First-principles data

| Formula | Symmetry | Theory | Remark | Mean density of states in a window of roughly ±0.4 eV centred on EF [states/eV per atom] |
|---|---|---|---|---|
| Cu₂NiAu₃Ag₃In₆ | R3 | PBEsol | doubtful | 0.331 |